First-principles data

| formula | space group | method | remark | mean atomic volume [Å3/atom] |
|---|---|---|---|---|
| Cs3AuS | P63/mmc | SevenNet-l3i5 (machine-learned potential) | doubtful: it relaxed to a cell whose proportions differ from the given one's by over 8% | 54.0 |